Computed values

* baddeleyite (zirconium(IV) oxide), Ni_Zr center, μ_tot(q = +2) = 2 μB, μ_tot(q = +1) = 1 μB, q = +1 in a metastable atomic configuration: DFT (r2SCAN) (remark: the same atoms are lower as another defect; one charge would lose its carrier to a band; the host also self-traps holes; such energies were too low in their lab check) vertical valence-band-to-defect transition energy, initial charge +2 0.55 eV